Computed values

| Formula | Space group | Case | Method | Remark | Result |
|---|---|---|---|---|---|
| CaAgGe | P-62m | - | r2SCAN | - | lattice constant a 7.079 Å; lattice constant c 4.446 Å |
| ordered Rb₀.₅K₀.₅Sr₃ | P-6m2 | - | r2SCAN | - | formation energy 0.1 eV per atom |
| TiPdSi2 | P21/m | (010) surface, 5.3 Å film | PBE | - | density of states within about 0.2 eV of the Fermi level 0.604 states/eV per atom |
| NiAsP | Pca2₁ | - | PBEsol | - | volume 14 Å³ per atom |
| Pt2Mo-type Ni₂V | - | (001) face, 15.0 Å film | PBE | - | density of states within about 0.2 eV of the Fermi level 1.085 states/eV per atom |
| ordered AlSb₀.₂₅As₀.₇₅ | P-43m | - | PBE | - | volume 25 Å³ per atom |
| RuCoIrNiSi8 | Pmm2 | - | r2SCAN | doubtful: the cell and its end members may not have kept one structure | energy of mixing from RuCo2NiSi8 and RuIr2NiSi8 in the Pmmm structure 1.437 meV/atom |
| In3AlGa2P2As4 | C222 | - | HSEsol | - | calculated band gap 1.0 eV |
| LaSO | Cmce | (110) face, 5.4 Å film | BLYP+D3(BJ) | - | ionization potential 3.5 eV |
| ordered ZnS₀.₆Te₀.₄ | C2 | - | PBEsol | - | mean electron effective mass 0.12 electron masses |
| 6R-CaGe₂ | R-3m | - | PBEsol | - | volume 23 Å³ per atom |
| Al₃VO₆ | R3 | titanium substituting for vanadium, 1 in 4 | PBE | - | substitution energy -1.6 eV |